Simulation summary

amorphous-phase In₂O₃, In atom (with a share of the trapped electrons; neighbours O at 2.07, 2.15 and 2.27 Å; nearest metal In at 2.75 Å; 3.99 Å from the defect) at interstitial H (charge -1; as a hydroxyl; nearest metals In at 2.6 Å, In at 2.7 Å, In at 2.7 Å, In at 2.9 Å and In at 2.9 Å)
functional: HSE06 ΔSCF on r2SCAN geometries
remark: not checked against measurements; a learned potential made the glass; metals trap two of the electrons, and in HSE06 such forms are almost never as stable as charge +1; includes a lasting rearrangement of the glass; without the cell's charged background, about 0.2 eV higher per unit of positive charge
In 3d chemical shift in binding energy, referenced to the average of all In sites in the defect-free film: -0.14 eV